When C substituting for S (4-fold site) in V3S4 (P63/m) (1 in 16) is calculated with r²SCAN+SOC, the density of states within about 0.4 eV of the Fermi level is 0.518 states/eV per atom.
We ran HSE06+D3(BJ) on a neutral W vacancy defect (Vac_W) in orthorhombic S1 Se1 W1 (Pnma, orthorhombic) (24-atom cell, from the pure elements) (remark: doubtful: it includes the strain energy of another functional's geometry) and found that its defect formation energy is 6.10 eV.